Task: estimate the r2SCAN+rVV10 result for the reaction O-H* + O-PO(OMe)2* → (O)2PO(OMe)* + MeOH (later ligand exchange; following O-H* + PO(OMe)3 → O-PO(OMe)2* + MeOH; the grafted P is bonded to one O of the surface) on amorphous SiO2 with 4.1 × 10¹⁴ OH groups/cm² (simulation cell of area 1.45 nm²) (remark: one patch of a glass that a learned potential made).
Answer: d(P–O) of the new bond in the product 1.58 angstrom and d(H–O) of the new bond in the product 0.96 angstrom